Simulation summary

According to DFT-HSE06, an oxygen-on-fluorine substitution (O(F)) in tetragonal RbCuFCl2 (I4/mcm) (1 in 6) has a density of states within about 0.4 eV of the Fermi level of 0.159 states/eV per atom. According to DFT-PBEsol, Hf4InGaC2 (C2/m) has a density of states within about 0.4 eV of the Fermi level of 0.290 states/eV per atom and an energy of mixing from Hf2GaC and Hf2InC in the P63/mmc structure of 10.66 meV/atom.